r2SCAN+D3(BJ) gives a phosphorus atom occupying a selenium lattice site (PSe) (site 1 of 3) in Hf2SnSe6 (hafnium tin selenide) [P-3m1] (1 in 24) (remark: doubtful) a M_tot per cell of 0.333 μ_B and a maximum site-projected spin moment of 0.048 μ_B.
PET-OMat-S (machine-learned potential) gives the (10-10) face of MnNiS2 (manganese nickel sulfide) [R-3m] (4.8 Å film) a surface energy σ of 0.02 J m⁻².